compound	symmetry	case	method	remark	substitution energy [eV]
CrMnRh4Al2	P4/mmm	Ni substituting for Cr, 1 in 4	SevenNet-0 (machine-learned potential)	-	0.4
La₂PtCu₃	#69	gold replacing platinum (AuPt), 1 out of 6	SevenNet-0 (machine-learned potential)	-	0.6
L12 CrPt₃	-	bismuth replacing platinum (BiPt), 1 out of 24	PET-OMat-S (machine-learned potential)	-	1.3
Pd₂AuBi	#225	lead replacing bismuth (PbBi), 1 out of 8	hybrid DFT (HSE06)	doubtful	-0.1
LaTaO4	Cmc21	Pt substituting for Ta, 1 in 4	DFT (PBEsol)	-	9.4
La₆SnP₂Se₃	#2	tellurium replacing selenium (TeSe) (site 1 of 2), 1 out of 9	DFT (r2SCAN)	-	1.0
Y₂Rh₃Cu	#166	gold replacing copper (AuCu), 1 out of 4	DFT (PBEsol)	-	-0.4
double perovskite Ba₂CoMoO₆	-	tungsten replacing molybdenum (WMo), 1 out of 4	vdW-DF-cx	doubtful: it includes the strain energy of another functional's geometry	-0.8
Hf₂NiCu₃Al₂	#156	scandium replacing hafnium (ScHf) (14-fold site), 1 out of 8	r2SCAN+SOC	doubtful: it includes the strain energy of another functional's geometry	-0.1
ScCoAl₅	#123	gold replacing cobalt (AuCo), 1 out of 4	MACE-MPA-0 (machine-learned potential)	-	0.9
Mg₅Rh₂Pt	#55	nickel replacing platinum (NiPt), 1 out of 4	DFT (r2SCAN)	-	1.8
cubic perovskite CsSrF₃	-	scandium replacing strontium (ScSr), 1 out of 8	DFT (PBEsol)	-	1.8
BeGeAs₂	#122	tellurium replacing arsenic (TeAs), 1 out of 20	DFT-LDA	doubtful: it includes the strain energy of another functional's geometry	1.0
MgGeO₃ ilmenite	-	platinum replacing magnesium (PtMg), 1 out of 8	DFT (r2SCAN)	-	8.0
BeZnTe2	I-42d	B substituting for Zn, 1 in 8	MACE-MPA-0 (machine-learned potential)	-	3.1
hexagonal β-CuCNS	-	antimony replacing copper (SbCu), 1 out of 8	DFT (PBEsol)	-	2.8
Nb₃Ir	#223	lead replacing iridium (PbIr), 1 out of 8	SevenNet-0 (machine-learned potential)	-	2.4
scheelite-type ZrSiO₄	-	potassium replacing zirconium (KZr), 1 out of 4	DFT-LDA	doubtful: it includes the strain energy of another functional's geometry	13.2
ordered In₀.₄Al₀.₆P	#119	sulfur replacing phosphorus (SP) (next to 4 In), 1 out of 25	vdW-DF3-opt2	-	0.1
SrCuPtGe₂	#119	silicon replacing germanium (SiGe), 1 out of 10	r2SCAN+SOC	doubtful: it includes the strain energy of another functional's geometry	-0.2
SiO₂	#36	fluorine replacing oxygen (FO) (site 2 of 5), 1 out of 16	DFT (r2SCAN)	-	4.0
In₅Ga₃Te₂Se₆	#1	lead replacing indium (PbIn) (site 1 of 5), 1 out of 10	DFT-LDA	doubtful: it includes the strain energy of another functional's geometry	1.2
La₃Ir₂	#148	hafnium replacing lanthanum (HfLa) (14-fold site), 1 out of 18	hybrid DFT (HSE06)	-	-0.1
Ti₆PtSn₂	#189	cadmium replacing tin (CdSn), 1 out of 6	rMS-RPBEl	doubtful	1.5